DFT results

Q: What does transition-state theory on PBEsol with r²SCAN+rVV10's prefactor give for Cu/Pt(111) (single Cu adatom, 0.25 ML C) (remark: not checked against measurements; the added element's arrangement is assumed)?
A: The per-path rate constant for hopping in the lowest-barrier direction at 25 °C is 650 s⁻¹, the per-path rate constant for hopping in the lowest-barrier direction at 100 °C is 59000 s⁻¹, the per-path rate constant for hopping in the lowest-barrier direction at 250 °C is 1e+07 s⁻¹ and the per-path rate constant for hopping in the lowest-barrier direction at 400 °C is 1.8e+08 s⁻¹.

Q: What does r²SCAN+rVV10 give for tantalum substituting for antimony (TaSb) in stibnite (Sb2S3) (on the 4c site with 5 S neighbours at a mean 2.70 Å)?
A: The nearest-neighbour Ta–S distance, charge state +2 is 2.36 Å, the off-center distance of the Ta dopant, charge state +2 is 0.25 Å, the nearest-neighbour Ta–S distance, charge state +1 is 2.44 Å, the off-center distance of the Ta dopant, charge state +1 is 0.24 Å, the nearest-neighbour Ta–S distance, charge state -1 is 2.37 Å and the off-center distance of the Ta dopant, charge state -1 is 0.27 Å.

Task: estimate the RPBE//r²SCAN+rVV10 result for the reaction O-Sn(NMe2)3* + H2O → O-Sn(NMe2)2(OH)* + HNMe2 (co-reactant's ligand exchange; following O-H* + Sn(NMe2)4 → O-Sn(NMe2)3* + HNMe2; the grafted Sn is bonded to one O and one OH of the surface) on hydroxylated β-Ga2O3(010) surface (5.8 terminal OH nm⁻², 5.8 bridging OH nm⁻²) (1.37 nm² cell) (remark: not checked against measurements; includes a rearrangement after desorption; the reference surface relaxed to a lower form).
Answer: desorption energy of the gaseous product -1.26 eV

Q: What does HSE06 on r²SCAN geometries give for an In atom (bonded to 5 O; to 6 O without the defect; 2.51 Å from the defect) at an O vacancy (charge +2; the missing O was bonded to 4 In; nearest metals In at 2.5 Å, In at 2.6 Å, In at 2.7 Å, In at 2.8 Å and Ga at 2.9 Å) in In-Ga-O in the amorphous phase (In:Ga at. ratio 3:1) (remark: such values missed their lab check, which had only other elements; a learned potential made the glass)?
A: The ¹¹⁵In C_Q is -390 MHz.

Task: estimate the r²SCAN-D4/SMD//B3LYP-D4 result for F⁻-mediated splitting of Si(GeH3)(OH)F-GeH3 (SiGe model cluster) at its Si–Ge bond under aqueous conditions (3 further explicit waters, etchant at 1 mol/L, associative path) (remark: this method missed its lab check; ωB97M-V's barriers for Ge and SiGe are far above those from measured etch rates).
Answer: overall free-energy barrier ΔG‡ (25 °C, largest climb from the reactants or any earlier minimum) 23.6 kJ mol⁻¹ and log10 of the per-bond transition state theory rate in s⁻¹ at 25 °C in 1 M etchant 8.7

Task: estimate the optB88-vdW//rev-vdW-DF2 result for Al(C2H5)3Br* splitting into Al(C2H5)2Br* and C2H5* on the (110) facet of D0₂₃-ZrAl3, Al-terminated (remark: the same calculation in rev-vdW-DF2 missed its lab check).
Answer: ETS − EIS, with the adsorbed reactant as initial state 0.31 eV

Task: estimate the B3LYP-D4/C-PCM result for the second intermediate in the aqueous oxidation of the Ge-Si bond of Ge(OH)2F-SiH3 (a cluster model of SiGe) by peracetic acid (3 further explicit waters, etchant at 1 mol/L, multistep oxidation; at this point: with the bond whole).
Answer: d(Ge–Si) for the bond to the leaving group 2.492 Å

Task: estimate the rev-vdW-DF2 result for the band of the symmetric Ge-H stretch of GeH3 bonded to Sn (one mode per cell) at the reacting site after the step Ge2H6(g) → GeH3* + GeH3* (at the two atoms of one dimer (bare Si and bare Sn)) on otherwise H-passivated Si(001)-(2×1) surface (2.4 nm² cell) (remark: not checked against measurements; the product may have lower forms).
Answer: infrared band strength per cell for out-of-plane polarisation 40 km/mol

Task: estimate the r²SCAN with semicore states result for an O atom (bonded to 2 Ga and 1 Zn at 1.84 to 1.92 Å) in Ga-Zn-O in the amorphous phase (Ga:Zn at. ratio 5:1) (defect-free, quenched sample 7) (remark: such values missed their lab check; a learned potential made the glass).
Answer: C_Q(¹⁷O) 6.51 MHz

Q: What does HSE06 give for substitutional technetium on the hafnium site in baddeleyite-type hafnia (charge -2, spin 1/2, about C1 symmetry, nucleus: O with 3 Hf at 2.10 to 2.19 Å and 1 Tc at 2.33 Å, 2.33 Å from the atom with the most spin)?
A: The isotropic part of the ¹⁷O hyperfine tensor is -8.40 MHz, the ¹⁷O anisotropic HFCC A_aniso (A∥ = A_iso + 2A_aniso) is -1.64 MHz, the oxygen-17 quadrupole coupling constant (QCC) is -1.04 MHz, the EFG asymmetry parameter η is 0.48, the spin density integrated over the atom's Voronoi cell is 0.010 electrons and the l = 0 projected spin population in the atom's PAW sphere is 0.001 electrons.

Q: What does ωB97M-V with measured sublimation enthalpies and rev-vdW-DF2's formation energy of the solid give for the reaction 2 Ni(EtCp)2(g) + 3 Al(C2H5)3(g) → Ni2Al3(s) + 4 cyclo[C(CHCH3)CHCHCHCH](g) + 9 C2H4(g) + 13/2 H2(g) (remark: this method missed its lab check)?
A: The change in enthalpy on reaction, ΔH, at 298 K is 7.64 eV.

Task: estimate the HSE06//r²SCAN+rVV10 result for hydroxylated bixbyite Y2O3(111), with 3.1 bridging OH per nm², after replacing 0.5 OH per nm² by Br (1.94 nm² cell).
Answer: vacuum-level shift ΔE_vac from the unmodified surface, with the slab-interior potential as reference 0.41 eV